First-principles data

rev-vdW-DF2 gives atomic I adsorbed on Co/Si-terminated CoSi(100) precovered with 3.2 Me-amd per nm² (1.56 nm² cell, Me-amd: N,N'-dimethylacetamidinate) (remark: the layer has a lower arrangement that the search missed) a shortest I–Co bond length between adsorbate and surface of 2.64 Å and a shortest I–Si bond length between adsorbate and surface of 3.11 Å.
rev-vdW-DF2 gives SiH2I2 adsorbed on Si-terminated CoSi2(111) precovered with 5.4 Co per nm² (1.12 nm² cell) (remark: an adsorbed state may be short-lived; it may split as it lands) a shortest I–Co bond length between adsorbate and surface of 2.55 Å, a shortest Si–Co bond length between adsorbate and surface of 2.17 Å, a shortest silicon-silicon bond from adsorbate to surface of 2.89 Å, a shortest H–Co bond length between adsorbate and surface of 1.53 Å, a longest I–Si bond in the adsorbed species of 2.64 Å and a longest Si–H bond in the adsorbed species of 1.88 Å.